Calculated properties

HfV2C2N in P3m1, no. 156 was studied in HSE06 (remark: doubtful: it includes the strain energy of another functional's geometry), where its formation enthalpy equals -0.87 eV per atom.
Within PBEsol, BaGa2B2O7 in R32, no. 155 is found to have a mean high-frequency relative permittivity of 2.731, a zero-frequency electronic refractive index (directional average) of 1.653 and a refractive index difference n_e − n_o of -0.043.
CdAt2 in P42/nmc, no. 137 was studied in HLE17, where its conduction-band effective mass equals 0.25 m_0.
Within LDA, D019 Ti3Sn in P63/mmc, no. 194 is found to have an atomic volume of 16.8 Å³/atom.
Within PET-MAD-S 1.6 (machine-learned potential), Mg2ZnO3 in I4/mmm, no. 139 (-2.4% strain applied along the [110] axis) is found to have a strain energy of 4.328 meV atom⁻¹ and a uniaxial stress (tension positive) of -6.362 GPa.
Within HSE06, Ti4GaC2Se in P-6m2 is found to have a computed bandgap energy of 0.00 eV.
WAs2 in C2/m, no. 12 (under biaxial strain of +1.2% in the (010) plane) was studied in PBEsol (remark: without LO-TO splitting), where its highest Γ-point phonon frequency equals 282 1/cm.
Ge2Sb2S2Te3 in R3m, no. 160 was studied in rev-vdW-DF2 (remark: without LO-TO splitting), where its highest Γ-point phonon frequency equals 229 1/cm.
CdZrIrNi in F-43m, no. 216 was studied in r2SCAN (remark: without LO-TO splitting), where its highest Γ-point phonon frequency equals 193 1/cm.
Within MACE-MPA-0 (machine-learned potential), TiNb2Sb in P42/mmc, no. 131 is found to have an elastic constant C44 of 78.10 GPa, a VRH Poisson's ratio of 0.288, a longitudinal wave speed c_L in a polycrystal of 5.990 km/s, a S-wave velocity of the polycrystalline material of 3.269 km/s and a Debye temperature from elastic constants of 410.6 K.
SnIn2Te4 in R-3m, no. 166 was studied in LDA (remark: without LO-TO splitting), where its highest Γ-point phonon frequency equals 153 1/cm.
Within PBEsol, Li2IrSb in F-43m, no. 216 is found to have a resistivity ρ at 300 K of 17.9 μΩ-cm.
Experimentally, unstrained MgSe (phase not stated) has a refractive index of 2.48 (at 589 nm). Experimentally, unstrained MgSe (rock-salt, Fm-3m) has an electronic permittivity of 5.95. Within GAM, MgSe in P42/mnm, no. 136 (under biaxial strain of +1.6% in the (100) plane) is found to have a lowest ω_opt(Γ) (< 0 if imaginary) of 26.98 1/cm, a mean high-frequency relative permittivity of 4.382 and a zero-frequency electronic refractive index (directional average) of 2.093.
Within SevenNet-0 (machine-learned potential), ordered Ta0.5Nb0.5N in P31m, no. 157 is found to have an atomic volume of 11.7 Å³/atom.
TaNb2AlB8 in P6/mmm, no. 191 was studied in HSE06, where its computed bandgap energy equals 0.00 eV.
CsKPbF6 in P3m1 was studied in TPSS (remark: doubtful: it includes the strain energy of another functional's geometry), where its formation enthalpy equals -2.42 eV per atom.